compound, space group, system, theory, remark, result
monoclinic HfO2, -, "(N_O + Mg_Hf) complex, charge-state-specific ground-state geometry", HSE06, not checked against measurements, "defect relaxation volume in charge state +1 at EF = E_VBM 2.9 Å³; Ω_rel for q = +1 with EF at the conduction-band minimum 2.9 Å³; gradient of formation energy against tensile biaxial strain, (001) plane, charge +1, p-type limit (EF at VBM) -129 meV/%; slope of defect formation energy vs. tensile strain, uniaxial stress along [100], charge +1, Fermi level at the valence band edge -81 meV/%"
hydroxylated beta-Ga2O3 (010) surface with 5.8 terminal and 5.8 bridging OH groups per square nanometre, -, "reaction O-GaMe2* + O3 → O-GaMe(OOOMe)* (oxidant's insertion; following O-H* + GaMe3 → O-GaMe2* + CH4; the grafted Ga is bonded to one O and one OH of the surface), 1.37 nm² supercell", r2SCAN+rVV10, not checked against measurements, "reaction energy with the separated reactants as the zero of energy, to the product -3.59 eV"
amorphous oxide with a metal composition of In:Ga:Zn = 2:2:1, -, "O atom (bonded to 1 In and 2 Ga; 2.86 Å from the defect) at interstitial H (charge -1; as H on metal; nearest metals Zn at 1.6 Å, In at 2.3 Å, In at 2.6 Å, Ga at 3.4 Å and In at 3.6 Å)", r2SCAN, "not checked against measurements; a learned potential made the glass; usually not the lowest form at this charge; without the cell's charged background, about 0.2 eV higher per unit of positive charge; with the core hole its sign may differ", initial-state contribution to the O 1s binding energy shift from the average over O atoms in the defect-free film 0.07 eV; initial-state O 1s core-level binding energy shift relative to the same atom in the defect-free structure -0.08 eV
NiSi, Pnma, "(100) facet, MnP-type structure, axes b < a < c, 15.3 Å slab, cut between atomic planes 0.87 Å apart, with Ni outermost on one side and Si on the other, reconstructed in a cell of 5.56 × 6.69 Å, on the side cut with Si outermost, for the outermost Si atom", r2SCAN, r2SCAN probably overstates the clean faces' magnetism, Bader charge 0.27 e; minimum Si-Si distance 2.312 Å
CoSi2, Fm-3m, 0.2 at.% excess Si, PBEsol + transition-state theory with r2SCAN vibrations, the same calculation in r2SCAN missed its lab check on diffusion in compounds; a lower path may exist, activation energy for net-transport (non-tracer) diffusion of whole formula units at 300 °C 2.93 eV
low-density amorphous InGaZnO4 (5.53 g/cm³), -, "Zn atom (bonded to 4 O; 3.51 Å from the defect) at an O vacancy (charge 0; the missing O was bonded to 2 In and 1 Zn; nearest metals In at 1.6 Å, In at 1.9 Å, Zn at 3.4 Å, Zn at 3.4 Å and Zn at 3.5 Å)", LAK on r2SCAN geometries, such values missed their lab check; a learned potential made the glass, C_Q(⁶⁷Zn) -12.4 MHz
MoCl4 adsorbed on Si-terminated Mo3Si(110), -, -, rev-vdW-DF2, -, "change in zero-point energy upon adsorption 0.03 eV; net Bader charge of the adsorbate -1.38 e; ΔWF on adsorption, 1.35 nm² per adsorbate 0.32 eV; highest-frequency harmonic mode of the adsorbate 288 cm-1"
the gas-phase reaction Mo(NtBu)2(NMe2)2 + NH3 → Mo(NtBu)2(NH2)(NMe2) + HNMe2, -, -, ωB97M(2)//PBE0-D3(BJ), not checked against measurements; the barrier from the reactants' complex may be much higher, "ΔH^‡ at 298 K for one step, referenced to isolated reactants 45.1 kJ/mol"
gas-phase reaction Ti(NMe2)4 + H2S → Ti(NMe2)3(SH) + HNMe2, -, -, ωB97M-V//PBE0-D3(BJ), not checked against measurements, "molar enthalpy of reaction, Δ_rH_m, at 298 K -34.9 kJ/mol; reaction Gibbs free energy at 298 K and 1 bar -42 kJ/mol; reaction Gibbs free energy at 500 K and 1 bar -49 kJ/mol; reaction Gibbs free energy at 700 K and 1 bar -56 kJ/mol"
transition state of the gas-phase ligand exchange Cu(Me-amd) + AlH3 → CuH + AlH2(Me-amd), -, "singlet path, step 2 of 2; Me-amd: N,N'-dimethylacetamidinate", ωB97X-D3(BJ), -, Al–N distance (bond formed in the reaction) 1.92 Å; MBO(Al–N) for the bond formed during the reaction 1.00
"hydroxylated monoclinic ZrO2(-111), with 4.5 bridging OH per nm²", -, "reaction O-H* + MoO2Cl2 → O-MoO2Cl* + HCl at a full inhibitor layer of acetic acid (bound by AcOH + OH* → C2H3O2* + H2O; 4.5 per nm²), less one molecule per cell,, 1.33 nm² cell, gas at 10 Pa", transition-state theory on rev-vdW-DF2//r2SCAN+rVV10, not checked against measurements; with estimated vibrations, "Arrhenius activation energy referenced to the adsorbed state at 400 °C 1.25 eV; log10 of the surface reaction rate constant relative to the adsorbed state, k in s⁻¹, T = 400 °C 3.8; lg of the reactive collision probability at the surface at 400 °C -2.6"
the reaction Cu(acac)2* → Cu(CH3C(O)CHC(CH2)O)(acac)* + H* on Al-terminated θ-CuAl2(001) precovered with 1.6 acac per nm², -, "1.83 nm² cell, acac: acetylacetonate", harmonic transition-state theory on RPBE//rev-vdW-DF2, "the surface itself rearranges; the layer rearranges into a higher form than its reference, and a lower one may exist; may be too fast, as any rise to the separated fragments isn't counted", "log₁₀ of the reaction probability per gas-surface collision at 300 °C, without blocking by the layer -13.5"
amorphous oxide with a metal composition of In:Ga:Zn = 1:4:1, -, "O atom (bonded to 1 In and 2 Ga; 3.75 Å from the defect) at interstitial H (charge -1; as H on metal; nearest metals In at 1.9 Å, In at 2.0 Å, Zn at 2.8 Å, In at 2.9 Å and Ga at 3.2 Å)", r2SCAN, "not checked against measurements; a learned potential made the glass; usually not the lowest form at this charge; without the cell's charged background, about 0.2 eV higher per unit of positive charge; with the core hole its sign may differ", initial-state contribution to the O 1s binding energy shift from the average over O atoms in the defect-free film -0.19 eV; initial-state O 1s core-level binding energy shift relative to the same atom in the defect-free structure -0.67 eV
bare Ru(0001) surface, -, "tricarbonyl(1,3-cyclohexadiene)ruthenium adsorbed on a full inhibitor layer of butylphosphonic acid (bound by BuPO3H2 → PC4H10O3* + ½ H2; 5.7 per nm²), surface cell area 1.57 nm²", transition-state theory on optB88-vdW//r2SCAN+rVV10, not checked against measurements; the reference layer relaxed to a lower form; with estimated vibrations, "150 °C rate constant for desorption as the intact molecule, as log10(k/s⁻¹) 10.4; 250 °C rate constant for desorption as the intact molecule, as log10(k/s⁻¹) 11.9; 350 °C rate constant for desorption as the intact molecule, as log10(k/s⁻¹) 12.9"
otherwise hydrogen-terminated Si(110) surface, -, "band of the bend of SiH bonded to three Si (2 modes per cell) at the reacting site after the step SiH2CH3* → SiH* + CH4(g) (at two bonded surface atoms (Si-SiH2CH3 and Si-H)), 1.3 nm² surface cell", rev-vdW-DF2, the product may have lower forms, ω_harm (intensity-weighted mean) 607 cm-1
rutile TiO2, P42/mnm, "Fe on Ti's site, charge 0, spin 2, about D2h symmetry, nucleus: Ti with 6 O at 1.93 to 1.99 Å, 2.9 Å from the atom with the most spin, mean of 2 alike", HSE06, not checked against measurements, ⁴⁷Ti QCC -23.1 MHz; EFG asymmetry (Vxx − Vyy)/Vzz 0.23
gaseous TaCl3(OiPr), -, name: trichloro(isopropoxo)tantalum, ωB97M-V//ωB97X-D3(BJ), not checked against measurements, IE_v 7.20 eV; adiabatic ionisation energy 6.34 eV; vertical electron affinity 0.83 eV
gaseous ZrOBr⁻, -, "singlet, anion of: bromooxozirconium", r2SCAN-D4//ωB97X-D3(BJ), -, triplet energy relative to the singlet (without ZPE) 0.07 eV
P at the coincidence interface of Rh(111) with O-terminated α-quartz SiO2(0001), -, "one solute atom per 0.81 nm², matched at 13:4 surface cells, rotated by 13.9°, SiO2 strained by -1.5% and -1.5%", RPBE, "the same calculation in r2SCAN missed its lab check; an idealized interface, with no sites tried inside the SiO2; a lower, rearranged form isn't counted; the fracture surfaces are metastable; the bare oxygen-rich face may have a lower form", "Rice-Wang change in work of separation per solute atom, solute on the Rh fracture surface (negative if embrittling) -0.86 eV"
amorphous SiO2 with 4.1 OH per nm², -, "reaction O-H* + Ru(acac)2(CO)2 → O-Ru(acac)(CO)2* + Hacac (Ru(acac)2(CO)2 = bis(acetylacetonato)dicarbonylruthenium) at a full inhibitor layer of bis(dimethylamino)dimethylsilane (bound by SiMe2(NMe2)2 + H* → SiC4H12N* + C2H7N; 2.1 per nm²), less one molecule per cell,, 1.45 nm² cell, gas at 10 Pa", transition-state theory on ωB97M-V//r2SCAN+rVV10, not checked against measurements; one patch of a glass that a learned potential made; the reference layer relaxed to a lower form; the slab has a lower form; with estimated vibrations, "Arrhenius activation energy referenced to the adsorbed state at 250 °C 1.79 eV; log10 of the surface reaction rate constant relative to the adsorbed state, k in s⁻¹, T = 250 °C -5.6; log10 of the rate constant of the reverse reaction in s⁻¹ at 250 °C 7.1; Arrhenius desorption energy E_des of the gaseous product, T = 250 °C 0.82 eV; log10(k_des/s⁻¹) of the gaseous product at 250 °C 11.0; lg of the reactive collision probability at the surface at 250 °C -12.7"
reaction cyclo[CH2CHCHCHCHCH]* → C6H6* + H* on Ru/Si-terminated CsCl-type RuSi(110), -, -, RPBE//rev-vdW-DF2, -, activation energy (Ea) relative to the adsorbed reactant state 0.71 eV
sapphire (Al2O3), -, "Cr_Al defect, charge-state-specific ground-state geometry", r2SCAN, the supercell may bias an open shell's anisotropy; not checked against measurements, "dE_f/dε for biaxial strain in the (001) plane, tension positive, q = 0 -83 meV/%; dE_f/dε (uniaxial stress ∥ [100], tensile ε > 0, q = 0) -29 meV/%"
gas-phase reaction between WO2Cl2 and NH3 yielding the addition product W(NH2O)(OH)Cl2, -, -, r2SCAN-D4//ωB97X-D3(BJ), not checked against measurements; strong spin-orbit coupling is left out, H(products) − H(reactants) at 298 K 296.9 kJ/mol
"N2 on Mo(110) precovered with 0.5 ML O in threefold hollow sites, (2×1) cell", -, "molecular adsorbate, areal density 0.89 nm⁻²", rev-vdW-DF2, not checked against measurements, "E_slab+ads − E_slab − E_ads,free -0.32 eV"
TiO2 in the rutile structure with In on 2 of the Ti sites and Li on 2 of the interstitial sites in 8 formula units, -, "lowest-energy configuration found, zero stress, space group C2", r2SCAN+rVV10, not checked against measurements, In-site ECoN 5.9; greatest distance of any In atom from its ideal site 0.07 Å; greatest distance of any O atom from its ideal site 0.21 Å; mean bond distance around Li 1.892 Å; d_min of Li bonds 1.800 Å; Li-site ECoN 4.2
gaseous Zr(NMe2), -, name: (dimethylamido)zirconium, ωB97M-V//ωB97X-D3(BJ), not checked against measurements; a ground state's spin is unsure; an electronic state is unsure, vertical electron affinity 0.28 eV
AlN(0001) with 75% of the surface Al atoms terminated by NH2 and 25% by NH3, -, "etch step *Al + *NH2 + HCl(g) + H2O(g) → *Al-Cl + H2O(g) + NH3(g) (HCl turning NH2 into NH3, with H2O as the proton's relay), 1.00 nm² supercell", transition-state theory on r2SCAN+rVV10, not checked against measurements; the polar slab has an unscreened field, log10 of the first-order rate constant in s⁻¹ for barrier crossing from an intermediate at 25 °C -9.7; log10 of the first-order rate constant in s⁻¹ for barrier crossing from an intermediate at 250 °C 0.3; log10 of the first-order rate constant in s⁻¹ for barrier crossing from an intermediate at 600 °C 5.7
"aqueous conversion of [Cu(C6H4NO2)(H2O)] (distorted T-shaped, singlet, ligand bound by 1 carboxyl O and 1 ring N) to [Cu(C6H4NO2)(H2O)3] (tetrahedral, singlet, ligand bound by 1 ring N)", -, "balanced by liquid water; ligand, in any protonation state: picolinate", ωB97M-V/SMD//B3LYP-D4 with no outer waters, not checked against measurements; a structure keeps a stray imaginary mode, "standard Gibbs energy change (ΔG°, 25 °C) 32.7 kJ/mol"
scission of the bond to F in gaseous CHF=CH yielding C2H2, -, parent molecule: 2-fluorovinyl radical, PBE0-D3(BJ)//ωB97X-D3(BJ), not checked against measurements, D_0 2.19 eV
"slab model of the orthorhombic Pca21 Hf0.5Zr0.5O2 (111) surface (free-standing, 5 cation layers)", -, "polar c axis, layer-by-layer Hf/Zr ordering, 4 adsorbed H2O per face per 45 Å² surface unit cell", r2SCAN+rVV10, not checked against measurements, "cation interlayer relaxation Δd_1,2 vs. bulk (counted from the P+ surface) 0.9 %; cation interlayer relaxation Δd_2,3 vs. bulk (counted from the P+ surface) 0.7 %; cation interlayer relaxation Δd_3,4 vs. bulk (counted from the P+ surface) 0.6 %; cation interlayer relaxation Δd_4,5 vs. bulk (counted from the P+ surface) 0.4 %"
gaseous GeOBr2, -, name: dibromooxogermanium, ωB97M-V//ωB97X-D3(BJ), not checked against measurements, adiabatic ionisation energy 9.95 eV; vertical electron affinity 1.32 eV; adiabatic electron affinity (AEA) 2.68 eV; anion VDE 3.79 eV
amorphous InGaO_x (In/Ga = 3/1), -, "In atom (neighbours O at 2.05, 2.12, 2.13, 2.14 and 2.20 Å; nearest metal In at 3.12 Å; 2.82 Å from the defect) at an O vacancy (charge +1; the missing O was bonded to 3 In; nearest metals In at 2.1 Å, In at 2.3 Å, In at 2.4 Å, In at 2.8 Å and Ga at 3.7 Å)", LAK on r2SCAN geometries, not checked against measurements; a learned potential made the glass; it may ionize in a larger cell; the isotropic part lacks core polarization; this form is never the stable one in HSE06, isotropic hyperfine interaction with the indium-115 nucleus 122 MHz; ¹¹⁵In HFCC (smallest-magnitude principal component) 119 MHz; ¹¹⁵In A-tensor principal value (middle by absolute value) 121 MHz; largest-magnitude principal value of the ¹¹⁵In hyperfine tensor 127 MHz